Simulation summary

Within r²SCAN on r²SCAN+rVV10 geometries, a Cl atom (bonded to Al, and to Ga of the surface) of intact adsorbed AlMe2Cl on GaAs(110) (clean surface) (coverage 0.74 × 10¹⁴ cm⁻²) is found to have a Cl Bader charge (ground state) of -0.77 e, a final-state Bader charge of Cl, including the core-hole charge of -0.05 e and an adsorbate Bader electron gain in the core-hole state (overstates charge transfer) of 0.24. Within r²SCAN+rVV10, the reaction Si-O + HCl → Si-Cl + H-O of one molecule with one Si-O bond in non-crystalline SiO2 of normal mass density from a bond-switching simulation (one 1.62 Å bond taken as typical, in a 127° Si–O–Si linkage with 4 O on the attacked Si and 2 Si on the leaving-group O, on reaching the transition state) (remark: the glass is a bond-switching model; the highest of 2 saddles) is found to have a Si(attacked)–O(leaving) distance of 1.99 Å, a d(Si–Cl) between the attacked atom and the Cl from the molecule of 2.22 Å, a distance between the attacking molecule's chlorine and the transferring hydrogen of 2.32 Å and a distance d(O–H) between the leaving and transferred atoms of 0.98 Å. An O atom (bonded to 3 In and 1 Zn at 2.03 to 2.27 Å) in amorphous InZnO_x (In/Zn = 1/3) (quenched structure 5, no defects) was studied in LAK on r²SCAN geometries (remark: such values missed their lab check; a learned potential made the glass), where its ¹⁷O NMR quadrupolar coupling parameter C_Q equals 1.47 MHz. Pd in place of one Ru atom in the top plane of the stepped Ru(10-15) surface was studied in RPBE on rescaled rev-vdW-DF2 geometries (remark: the same calculation in rev-vdW-DF2 missed its lab check on pure metals), where its reaction energy ΔE for host + Pd(s) → Pd-substituted host + Ru(s) equals -0.63 eV and its solute segregation energy (zero at the corresponding site 3.9 Å deep, negative where this site is more stable) equals -1.14 eV.